We ran the relaxation of a second structure type (r2SCAN) on PbO2 [Fm-3m] and found that its DFT energy gap shift ΔE_g on conversion to the rutile-type polymorph is 0.00 eV and its volumetric change ΔV/V on conversion to the rutile-type polymorph is 12.5 %.

We ran the relaxation of a second structure type (r2SCAN) on PbI2 [Fm-3m] and found that its DFT energy gap shift ΔE_g on conversion to the rutile-type polymorph is 0.35 eV and its volumetric change ΔV/V on conversion to the rutile-type polymorph is 12.8 %.